First-principles data

compound, system, theory, remark, Ti 2p3/2 CLS relative to Ti coordinated to 4 Br in an isolated TiBr₄ molecule [eV], "Ti 2p3/2 CLS in the initial-state approximation, relative to Ti bonded to 4 Br in an isolated TiBr₄ molecule [eV]", "Ti 2p3/2 core-level shift minus its initial-state part, relative to Ti bonded to 4 Br in gas-phase TiBr₄ [eV]"
hydroxylated (001) face of anatase-phase TiO₂ bearing 4.7 terminal OH groups per square nanometer, "Ti atom (in Br2HOTi; bonded to O and 2 Br, and to 2 O of the surface) of the adsorbed product of the step O-TiBr3* + H2O → O-TiBr2(OH)* + HBr (earlier: TiBr4 binds at O-H and loses Br as HBr), coverage 0.78 × 10¹⁴ cm⁻²", r2SCAN ΔSCF on r2SCAN+rVV10 geometries, not checked against measurements; the real surface's full reconstruction is left out; the product may have lower forms; less sure for a transition metal in a compound, -1.26, -0.38, -0.88